| compound | case | functional | remark | reactive adsorption energy E<sub>ads</sub> vs. gas-phase adsorbate (more negative = stronger binding) [eV] |
|---|---|---|---|---|
| O<sub>3</sub>/Cl/Si<sub>0.5</sub>Ge<sub>0.5</sub>(100)-(2×1) with 1 ML Cl, i.e. one Cl per surface dimer atom | coverage 0.82 per nm², reacted: split into 2 × O (on Si) and O (on Ge and Si), 2 O-O bonds opened | r2SCAN+rVV10 | not checked against measurements; one random arrangement of the alloy; other products may be lower | -12.45 |
| HF on chlorinated m-HfO<sub>2</sub>(-111) with 2.3 on-top and 6.9 bridge-bonded Cl per nm² | coverage 0.76 per nm², reacted: split into F (on Hf) and H (on Cl), 1 F-H bond opened | rev-vdW-DF2//r2SCAN+rVV10 | not checked against measurements; other products may be lower | -0.75 |
| HI adsorbed on bare Ge(100), with buckled dimers (p(2×2)) | coverage 0.78 per nm², reacted: split into I (on Ge) and H (on Ge), 1 I-H bond opened | ωB97M-V//r2SCAN+rVV10 | the same calculation in r2SCAN+rVV10 missed its lab check | -2.37 |
| MoO<sub>2</sub>Cl<sub>2</sub> adsorption on Si(100)-2×1 with a single Cl on each atom of every dimer | coverage 0.85 per nm², reacted: MoO2Cl3 (with Cl from the surface, on Si) | r2SCAN+rVV10 | not checked against measurements; other products may be lower | -0.51 |
| B<sub>2</sub>H<sub>6</sub>(ads) on clean Mo(110) | coverage 0.89 per nm², reacted: split into B2H5 (on Mo) and H (on Mo), 2 B-H bonds opened | RPBE | the same calculation in r2SCAN+rVV10 missed its lab check | -2.55 |
| AlEt3 adsorbed on amorphous SiO2 with 4.1 Si-CH3 per nm² | coverage 0.69 per nm², reacted: split into AlC4H10 (on O) and C2H5 (on Si), 1 Al-C bond opened | HSE06-D3//r2SCAN+rVV10 | not checked against measurements; one small patch, and a learned potential made the glass; counts from the monomer, though the vapour can be largely dimers; other products may be lower | -1.88 |
| HBr on unpassivated TiN(100) | coverage 0.86 per nm², reacted: split into Br (on Ti) and H (on Ti), 1 Br-H bond opened | vdW-DF2 | the same calculation in r2SCAN+rVV10 missed its lab check; other products may be lower | -1.78 |
| BCl<sub>3</sub> on clean β-Si<sub>3</sub>N<sub>4</sub>(0001) | coverage 0.67 per nm², reacted: split into BCl2 (on N and Si) and Cl (on Si), 1 B-Cl bond opened | HSE06-D3//r2SCAN+rVV10 | not checked against measurements; the surface is metastable, as it has a lower form; other products may be lower | -4.60 |
| acetic acid adsorbed on GaN(0001), with NH2 on three in four of the top Ga atoms and NH3 on the rest | coverage 0.95 per nm², reacted: split into C2H3O2 (unbound) and H (on N), 1 O-H bond opened | HSE06-D3//r2SCAN+rVV10 | not checked against measurements; the slab has an unscreened polarization field; other products may be lower | -0.78 |
| HF adsorbed on the clean α-Al<sub>2</sub>O<sub>3</sub>(1-102) surface | coverage 0.82 per nm², reacted: split into F (on Al) and H (on O), 1 F-H bond opened | HSE06-D3//r2SCAN+rVV10 | not checked against measurements | -2.10 |
| SiBr<sub>4</sub> adsorbed on the clean Si-Co-Si-terminated CoSi<sub>2</sub>(111) surface | coverage 0.91 per nm², reacted: split into SiBr2 (on Co and Si) and 2 × Br (on Co and Si), 2 Br-Si bonds opened | r2SCAN+rVV10 | not checked against measurements; other products may be lower | -2.23 |
| N adatom on clean rutile TiO<sub>2</sub>(110) | coverage 0.87 per nm², reacted: NO (with O from the surface, on Ti) | HSE06-D3//r2SCAN+rVV10 | not checked against measurements; depends on the slab's thickness; other products may be lower | -1.08 |